First-principles data

niobium titanium molybdenum sulfide NbTi2Mo2S10 (Cm), neutral S vacancy (V_S) (site 4 of 10), supercell of 30 atoms by rVV10 => near-Fermi-level density of states (DOS, window half-width ≈ 0.4 eV) 0.499 states/eV per atom
TaIr intermetallic (P4/mmm), Nb replacing Ta (Nb_Ta), x_Nb = 6.25% by GGA-PBEsol => near-Fermi-level density of states (DOS, window half-width ≈ 0.4 eV) 0.743 states/eV per atom
scandium zirconium phosphide ScZrP2 (P4/mmm), As replacing P (As_P) (next to 2 Sc and 4 Zr), 1 of 16 replaced by HSE => near-Fermi-level density of states (DOS, window half-width ≈ 0.4 eV) 0.263 states/eV per atom
Pd9GaSn2 (I4mm) by HSEsol => near-Fermi-level density of states (DOS, window half-width ≈ 0.4 eV) 0.285 states/eV per atom
Ba2GaBi5 intermetallic (I4mm) by r²SCAN => near-Fermi-level density of states (DOS, window half-width ≈ 0.4 eV) 0.508 states/eV per atom
Y2Fe2CSi2 (C2/m), neutral Y vacancy (V_Y), supercell of 28 atoms by r2SCAN+rVV10 => near-Fermi-level density of states (DOS, window half-width ≈ 0.4 eV) 0.459 states/eV per atom
nickel germanide Ni2Ge (P63/mmc), As replacing Ge (As_Ge), 1 of 12 replaced by HSE => near-Fermi-level density of states (DOS, window half-width ≈ 0.4 eV) 0.390 states/eV per atom
La2Ag3Cu2 intermetallic (C2/m) by r2SCAN+SOC => near-Fermi-level density of states (DOS, window half-width ≈ 0.4 eV) 0.593 states/eV per atom
Sr4Pd5Zn3 intermetallic (P-6m2), Au replacing Pd (Au_Pd) (site 2 of 4), 1 of 15 replaced by MS1 => near-Fermi-level density of states (DOS, window half-width ≈ 0.4 eV) 0.399 states/eV per atom
Ta5Mo intermetallic (P-3m1), vanadium replacing Mo, 1 of 6 replaced by GGA-PBEsol => near-Fermi-level density of states (DOS, window half-width ≈ 0.4 eV) 1.157 states/eV per atom
TaW4Ir5 intermetallic (P4/mmm), neutral W vacancy (V_W) (site 2 of 2), supercell of 40 atoms by r2SCAN+SOC => near-Fermi-level density of states (DOS, window half-width ≈ 0.4 eV) 0.582 states/eV per atom
Ti3Zr2C2N3 (C2/m), Hf substituting for Zr, 25% Hf by TASK => near-Fermi-level density of states (DOS, window half-width ≈ 0.4 eV) 0.298 states/eV per atom
ordered Mo0.25W0.75Te2 (Pm) by rVV10 => near-Fermi-level density of states (DOS, window half-width ≈ 0.4 eV) 0.305 states/eV per atom, alloy formation enthalpy from the P21/m parent compounds MoTe2 and WTe2 0.022 meV/atom
FeNi2 intermetallic (P-62m), neutral Fe vacancy (V_Fe) (site 1 of 2), supercell of 27 atoms by HSE (remark: doubtful: the cells may be in different spin or electronic states, so their differences needn't come from the stated change) => near-Fermi-level density of states (DOS, window half-width ≈ 0.4 eV) 0.290 states/eV per atom, spin polarization P close to the Fermi level -18.27 %, net spin magnetization integrated over the cell 41.47 μ_B, highest spin magnetic moment among all atomic sites 3.483 μ_B
barium gold gallium silicide BaAu2GaSi (Cmme), Ni replacing Au (Ni_Au) (4-fold site), 1 of 12 replaced by r2SCAN+rVV10 => near-Fermi-level density of states (DOS, window half-width ≈ 0.4 eV) 0.483 states/eV per atom
Y5Ir4In intermetallic (P4/mmm), neutral Y vacancy (V_Y) (4-fold site), supercell of 40 atoms by r²SCAN => near-Fermi-level density of states (DOS, window half-width ≈ 0.4 eV) 0.453 states/eV per atom